Simulation summary

formula  symmetry  system  theory  result
InAl2As3  P3m1  -  SevenNet-l3i5 (machine-learned potential)  lowest optical phonon at the zone centre (negative if imaginary) 52.39 cm⁻¹
B2PN  P-4m2  -0.8% biaxial strain in the (001) plane  r²SCAN  lowest optical phonon at the zone centre (negative if imaginary) 430.3 cm⁻¹
MoTe2  -  sheet  CHGNet 0.3.0 (machine-learned potential)  lowest optical phonon at the zone centre (negative if imaginary) 92.12 cm⁻¹
Cd2Zn2S3Se  P3m1, trigonal  biaxial ε∥ = +1%, (0001) plane  GGA-PBEsol  lowest optical phonon at the zone centre (negative if imaginary) 21.23 cm⁻¹
Na6SbBi  P-6m2, hexagonal  -  SevenNet-0 (machine-learned potential)  lowest optical phonon at the zone centre (negative if imaginary) 33.48 cm⁻¹
CdSn2ZnO4  Imm2, orthorhombic  -  MACE-MPA-0+D3(BJ) (machine-learned potential)  lowest optical phonon at the zone centre (negative if imaginary) -35.90 cm⁻¹
Sc4IrPtGa2  R-3m, rhombohedral  -  PET-OMat-S (machine-learned potential)  lowest optical phonon at the zone centre (negative if imaginary) 46.22 cm⁻¹
SnGeO4  -  two-dimensional (2D) nanosheet, -0.8% uniaxial strain along the shortest lattice vector  PET-MAD-S 1.6 (machine-learned potential)  lowest optical phonon at the zone centre (negative if imaginary) 125.8 cm⁻¹
GaN  -  two-dimensional (2D) nanosheet  GGA-PBEsol  lowest optical phonon at the zone centre (negative if imaginary) 295.1 cm⁻¹
NaLiB2F8  Amm2, orthorhombic  -  GGA-PBEsol  lowest optical phonon at the zone centre (negative if imaginary) -91.71 cm⁻¹
BTaO4  I41/amd, tetragonal  -  GGA-PBEsol  lowest optical phonon at the zone centre (negative if imaginary) 152.7 cm⁻¹; mean electronic relative permittivity 5.190; long-wavelength refractive index (mean over directions) 2.278; birefringence (extraordinary less ordinary index) -0.007
HfZrSi2O8  I-4m2, tetragonal  external pressure of 6 GPa  GGA-PBEsol  lowest optical phonon at the zone centre (negative if imaginary) 108.0 cm⁻¹